DFT (r2SCAN) gives MgZr2Sn (P4/mmm) a theoretical band gap with spin-orbit coupling of 0.00 eV. r2SCAN shifted to the HSE06 gap + SOC gives orthorhombic PbBa3Te4 (#47) a refractive index at long wavelengths of 2.80, an electronic permittivity of 7.82, a refractive index at 589 nm of 3.47, a birefringence at long wavelengths of 0.226, a birefringence at 589 nm of 0.716 and an onset of direct absorption at 1 per μm of 1.81 eV. r2SCAN+rVV10 gives triclinic C12H11CdCl2N5O3 (#2) a shear modulus of 7.8 GPa, a Young's modulus of 20.3 GPa, a Poisson ratio of 0.30, a density of 2.06 g/cm³, a hydrostatic bulk modulus of 15.3 GPa and a universal anisotropy index of 5.1. DFT (r2SCAN) predicts that tetragonal Zn4Au8Sc (#139) has a mean interband ε2 from 800 to 2500 nm of 53.